Calculated properties

With rev-vdW-DF2, we obtain for Rh(cyclo[C(CHCH3)CHCHCHCH])(chd)* dissociation on Rh(100) (forming Rh(chd)* + cyclo[C(CHCH3)CHCHCHCH]*) (chd: 1,3-cyclohexadiene) (remark: the barrier may be far too high, as the path may not begin at the reactant's lowest pose; the path may not begin at the reactant's pose; DFT didn't follow the whole path) a TS Rh···C distance (bond cleavage) of 2.36 angstrom, an abs(ν_imag) at the TS, rigid slab of 157 cm^-1, a Bader charge on the adsorbate in the transition state (net) of -0.32 e and a zero-point energy correction to the forward activation energy of -0.02 eV.